borosilicate glass with four B to 15 Si (modelled as Si30B8O72), one CO2 molecule, at one cell's bottleneck, in a ring of 9 Si, 1 B and 10 O atoms, centred 1.81 Å from the nearest atom of the undisturbed glass, closest contact C to O 2.49 Å
functional: rev-vdW-DF2 on r2SCAN+rVV10 geometries
remark: not checked against measurements; the glass is a bond-switching model
gas permeation barrier, taken as the maximum insertion energy along the easiest path through the glass with respect to the free gas: 0.83 eV
diffusion barrier (highest point on the lowest-barrier path through the glass, relative to the lowest-energy site): 1.28 eV

GeO$_{2}$ (amorphous), one H2 molecule, at one cell's bottleneck, in a ring of 7 Ge and 7 O atoms, centred 2.31 Å from the nearest atom of the undisturbed glass, closest contact H to O 2.49 Å
functional: PBE0-D3(BJ) on r2SCAN+rVV10 geometries
remark: not checked against measurements; a learned potential made the glass; one of the path's saddles is unconfirmed, so the barrier may be too low
gas permeation barrier, taken as the maximum insertion energy along the easiest path through the glass with respect to the free gas: 0.11 eV
diffusion barrier (highest point on the lowest-barrier path through the glass, relative to the lowest-energy site): 0.23 eV

GeSe (amorphous), one He atom, at one cell's bottleneck, in a ring of 11 Ge and 5 Se atoms, centred 2.15 Å from the nearest atom of the undisturbed glass, closest contact He to Se 2.54 Å
functional: r2SCAN on r2SCAN+rVV10 geometries
remark: not checked against measurements; a learned potential made the glass
gas permeation barrier, taken as the maximum insertion energy along the easiest path through the glass with respect to the free gas: 0.69 eV
diffusion barrier (highest point on the lowest-barrier path through the glass, relative to the lowest-energy site): 0.58 eV

amorphous Sc2O3, one H2 molecule
functional: rev-vdW-DF2 on r2SCAN+rVV10 geometries
remark: not checked against measurements; a learned potential made the glass; for the intact gas, which may also react with the glass; in some cells the top is approximate, as no saddle converged, or a lower path may be missing
5-cell median of the bottleneck energy on the easiest permeation path through the glass, relative to the permeant in vacuum: 1.95 eV
median diffusion barrier over 5 cells (highest point on the lowest-barrier path through the glass, relative to the lowest-energy site): 1.29 eV

silicon-rich hydrogenated amorphous silicon nitride (SiN:H) with 13% H (modelled as Si52N56H16), one Ar atom, at one cell's bottleneck, in a ring of 8 Si and 5 N atoms, centred 1.39 Å from the nearest atom of the undisturbed glass, closest contact Ar to H 2.13 Å
functional: rev-vdW-DF2 on r2SCAN+rVV10 geometries
remark: not checked against measurements; the glass is a bond-switching model
gas permeation barrier, taken as the maximum insertion energy along the easiest path through the glass with respect to the free gas: 3.34 eV
diffusion barrier (highest point on the lowest-barrier path through the glass, relative to the lowest-energy site): 3.30 eV

MgAl$_{2}$O$_{4}$ (amorphous), one He atom, at one cell's bottleneck, in a ring of 3 Al, 1 Mg and 4 O atoms, centred 1.68 Å from the nearest atom of the undisturbed glass, closest contact He to Al 1.93 Å
functional: rev-vdW-DF2 on r2SCAN+rVV10 geometries
remark: not checked against measurements; a learned potential made the glass
gas permeation barrier, taken as the maximum insertion energy along the easiest path through the glass with respect to the free gas: 1.65 eV
diffusion barrier (highest point on the lowest-barrier path through the glass, relative to the lowest-energy site): 1.33 eV

regular-density glassy SiO$_{2}$ (structure created by bond switching), one Cl2 molecule, at one cell's bottleneck, in a ring of 8 Si and 8 O atoms, centred 2.08 Å from the nearest atom of the undisturbed glass, closest contact Cl to O 2.68 Å
functional: r2SCAN on r2SCAN+rVV10 geometries
remark: not checked against measurements; the glass is a bond-switching model
gas permeation barrier, taken as the maximum insertion energy along the easiest path through the glass with respect to the free gas: 2.00 eV
diffusion barrier (highest point on the lowest-barrier path through the glass, relative to the lowest-energy site): 2.08 eV

LaAlO$_{3}$ (amorphous), one Kr atom, at one cell's bottleneck, in a ring of 5 Al and 5 O atoms, centred 1.62 Å from the nearest atom of the undisturbed glass, closest contact Kr to O 2.56 Å
functional: r2SCAN on r2SCAN+rVV10 geometries
remark: not checked against measurements; a learned potential made the glass; bonds of the glass change; a lower path may be missing
gas permeation barrier, taken as the maximum insertion energy along the easiest path through the glass with respect to the free gas: 4.83 eV

La$_{2}$Si$_{2}$O$_{7}$ (amorphous), one triplet O2 molecule, at one cell's bottleneck, in a ring of 2 La, 2 Si and 4 O atoms, centred 2 Å from the nearest atom of the undisturbed glass, closest contact O to O 2.37 Å
functional: PBE0-D3(BJ) on r2SCAN+rVV10 geometries
remark: not checked against measurements; a learned potential made the glass; bonds of the glass change; the search can miss sites where the gas takes an electron or reacts; a lower path may be missing
gas permeation barrier, taken as the maximum insertion energy along the easiest path through the glass with respect to the free gas: 2.17 eV
diffusion barrier (highest point on the lowest-barrier path through the glass, relative to the lowest-energy site): 1.75 eV

amorphous MgSiO3, one Ne atom, at one cell's bottleneck, in a ring of 4 Mg, 1 Si and 5 O atoms, centred 2.02 Å from the nearest atom of the undisturbed glass, closest contact Ne to Mg 2.27 Å
functional: r2SCAN+rVV10
remark: not checked against measurements; a learned potential made the glass; bonds of the glass change; counted from a lower form of the glass
gas permeation barrier, taken as the maximum insertion energy along the easiest path through the glass with respect to the free gas: 1.31 eV
diffusion barrier (highest point on the lowest-barrier path through the glass, relative to the lowest-energy site): 1.45 eV
ΔZPE (permeation barrier): 0.04 eV

amorphous GeS2, one Ne atom, at one cell's bottleneck, centred 2.5 Å from the nearest atom of the undisturbed glass, closest contact Ne to S 2.80 Å
functional: PBE0-D3(BJ) on r2SCAN+rVV10 geometries
remark: not checked against measurements; a learned potential made the glass; the top is approximate, as no saddle converged
gas permeation barrier, taken as the maximum insertion energy along the easiest path through the glass with respect to the free gas: 0.38 eV
diffusion barrier (highest point on the lowest-barrier path through the glass, relative to the lowest-energy site): 0.45 eV

In$_{2}$O$_{3}$ (amorphous), one H2 molecule, at one cell's bottleneck, in a ring of 4 In and 4 O atoms, centred 1.81 Å from the nearest atom of the undisturbed glass, closest contact H to O 1.89 Å
functional: PBE0-D3(BJ) on r2SCAN+rVV10 geometries
remark: not checked against measurements; a learned potential made the glass; bonds of the glass change; for the intact gas, which may also react with the glass
gas permeation barrier, taken as the maximum insertion energy along the easiest path through the glass with respect to the free gas: 1.50 eV
diffusion barrier (highest point on the lowest-barrier path through the glass, relative to the lowest-energy site): 0.96 eV

WO$_{3}$ (amorphous), one He atom
functional: rev-vdW-DF2 on r2SCAN+rVV10 geometries
remark: not checked against measurements; a learned potential made the glass; its cells are open ones, with large voids; in some cells the top is approximate, as no saddle converged, or the barrier is only a lower bound for its path, or a lower path may be missing
3-cell median of the bottleneck energy on the easiest permeation path through the glass, relative to the permeant in vacuum: -0.02 eV

GeSe$_{2}$ (amorphous), one H2 molecule, at one cell's bottleneck, in a ring of 11 Ge and 11 Se atoms, centred 2.54 Å from the nearest atom of the undisturbed glass, closest contact H to Se 2.60 Å
functional: PBE0-D3(BJ) on r2SCAN+rVV10 geometries
remark: not checked against measurements; a learned potential made the glass
gas permeation barrier, taken as the maximum insertion energy along the easiest path through the glass with respect to the free gas: 0.14 eV
diffusion barrier (highest point on the lowest-barrier path through the glass, relative to the lowest-energy site): 0.28 eV

amorphous Ga2O3, one triplet O2 molecule, at one cell's bottleneck, in a ring of 5 Ga and 5 O atoms, centred 1.44 Å from the nearest atom of the undisturbed glass, closest contact O to Ga 2.17 Å
functional: r2SCAN on r2SCAN+rVV10 geometries
remark: not checked against measurements; a learned potential made the glass; bonds of the glass change; the search can miss sites where the gas takes an electron or reacts; the gas is partly an ion, which semilocal DFT favours
gas permeation barrier, taken as the maximum insertion energy along the easiest path through the glass with respect to the free gas: 3.41 eV
diffusion barrier (highest point on the lowest-barrier path through the glass, relative to the lowest-energy site): 2.52 eV

amorphous Na2Si2O5, one N2 molecule, at one cell's bottleneck, in a ring of 3 Na, 3 Si and 6 O atoms, centred 1.04 Å from the nearest atom of the undisturbed glass, closest contact N to Na 2.43 Å
functional: r2SCAN on r2SCAN+rVV10 geometries
remark: not checked against measurements; a learned potential made the glass; bonds of the glass change; a lower path may be missing
gas permeation barrier, taken as the maximum insertion energy along the easiest path through the glass with respect to the free gas: 1.68 eV
diffusion barrier (highest point on the lowest-barrier path through the glass, relative to the lowest-energy site): 1.59 eV

amorphous TiSi2O6, one H2O molecule, at one cell's bottleneck, in a ring of 4 Ti, 5 Si and 9 O atoms, centred 1.92 Å from the nearest atom of the undisturbed glass, closest contact H to O 2.21 Å
functional: r2SCAN on r2SCAN+rVV10 geometries
remark: not checked against measurements; a learned potential made the glass; a lower path may be missing
gas permeation barrier, taken as the maximum insertion energy along the easiest path through the glass with respect to the free gas: 0.13 eV
diffusion barrier (highest point on the lowest-barrier path through the glass, relative to the lowest-energy site): 1.34 eV

OSG network (SiCOH) of composition Si$_{22}$C$_{22}$O$_{33}$H$_{66}$ with as many CH3 groups as silicon atoms, one NO molecule
functional: r2SCAN+rVV10
remark: not checked against measurements; the glass is a bond-switching model; the search can miss sites where the gas takes an electron or reacts; in some cells the gas only turns or shifts at the saddle, or the barrier is only a lower bound for its path, or a lower path may be missing, or what the saddle joins is unconfirmed, or the top is approximate, as no saddle converged, or one of the path's saddles is unconfirmed, so the barrier may be too low
5-cell median of the bottleneck energy on the easiest permeation path through the glass, relative to the permeant in vacuum: 0.08 eV
permeation activation energy E$_{P}$ including zero-point energy (highest point of the easiest path across the glass, gas-phase reference, 5-cell median): 0.11 eV
median diffusion barrier over 5 cells (highest point on the lowest-barrier path through the glass, relative to the lowest-energy site): 0.36 eV
diffusion barrier including zero-point energy, from the lowest-energy site to the top of the easiest path through the glass (median over 5 cells): 0.37 eV

Y$_{2}$O$_{3}$ (amorphous), one He atom, at one cell's bottleneck, in a ring of 3 Y and 3 O atoms, centred 1.77 Å from the nearest atom of the undisturbed glass, closest contact He to O 2.06 Å
functional: r2SCAN+rVV10
remark: not checked against measurements; a learned potential made the glass; bonds of the glass change; counted from a lower form of the glass
gas permeation barrier, taken as the maximum insertion energy along the easiest path through the glass with respect to the free gas: 1.62 eV
diffusion barrier (highest point on the lowest-barrier path through the glass, relative to the lowest-energy site): 1.38 eV
ΔZPE (permeation barrier): 0.09 eV

As$_{2}$Se$_{3}$ (amorphous), one N2 molecule, at one supercell's bottleneck, with a closest N–As contact of 2.96 Å and its centre 2.2 Å from the nearest atom of the empty host
functional: r2SCAN+rVV10
remark: not checked against measurements; a learned potential made the glass; a lower path may be missing
gas permeation barrier, taken as the maximum insertion energy along the easiest path through the glass with respect to the free gas: 0.86 eV
diffusion barrier (highest point on the lowest-barrier path through the glass, relative to the lowest-energy site): 1.02 eV
ΔZPE (permeation barrier): 0.04 eV

OH-containing amorphous SiO$_{2}$ (OH/Si molar ratio 1/6, cell composition Si$_{36}$O$_{75}$H$_{6}$), one NO molecule
functional: r2SCAN on r2SCAN+rVV10 geometries
remark: not checked against measurements; the glass is a bond-switching model; the search can miss sites where the gas takes an electron or reacts; in some cells the top is approximate, as no saddle converged, or what the saddle joins is unconfirmed
5-cell median of the bottleneck energy on the easiest permeation path through the glass, relative to the permeant in vacuum: 0.74 eV
median diffusion barrier over 5 cells (highest point on the lowest-barrier path through the glass, relative to the lowest-energy site): 0.86 eV

a-Si:H with 10 at.% H (H$_{12}$Si$_{108}$ model), one H2 molecule, at one cell's bottleneck, in a ring of 13 Si atoms, centred 1.4 Å from the nearest atom of the undisturbed glass, closest contact H to H 1.62 Å
functional: PBE0-D3(BJ) on r2SCAN+rVV10 geometries
remark: not checked against measurements; a learned potential made the glass; for the intact gas, which may also react with the glass
gas permeation barrier, taken as the maximum insertion energy along the easiest path through the glass with respect to the free gas: 0.71 eV
diffusion barrier (highest point on the lowest-barrier path through the glass, relative to the lowest-energy site): 0.78 eV

amorphous SiOₓ with x = 1.75 (modelled as Si40O70), one HF molecule, at one cell's bottleneck, in a ring of 8 Si and 7 O atoms, centred 2.09 Å from the nearest atom of the undisturbed glass, closest contact H to O 1.57 Å
functional: rev-vdW-DF2 on r2SCAN+rVV10 geometries
remark: not checked against measurements; the glass is a bond-switching model; one of the path's saddles is unconfirmed, so the barrier may be too low
gas permeation barrier, taken as the maximum insertion energy along the easiest path through the glass with respect to the free gas: 0.28 eV
diffusion barrier (highest point on the lowest-barrier path through the glass, relative to the lowest-energy site): 0.73 eV

amorphous Al2SiO5, one Ne atom, at one cell's bottleneck, in a ring of 3 Al, 3 Si and 6 O atoms, centred 1.65 Å from the nearest atom of the undisturbed glass, closest contact Ne to O 2.29 Å
functional: rev-vdW-DF2 on r2SCAN+rVV10 geometries
remark: not checked against measurements; a learned potential made the glass; bonds of the glass change
gas permeation barrier, taken as the maximum insertion energy along the easiest path through the glass with respect to the free gas: 1.28 eV
diffusion barrier (highest point on the lowest-barrier path through the glass, relative to the lowest-energy site): 1.38 eV